Simulation summary

formula & method & remark & metal gate effective work function [eV] \\
\hline
crystalline Ti3AlN4/a-ZrO2 interface & r²SCAN & a learned potential made the glass; this method failed its lab check & 3.535 \\
crystalline TaZrN2 on amorphous Al2O3 with 4.5 O/nm² between them & r²SCAN & a learned potential made the glass; this method failed its lab check & 4.609 \\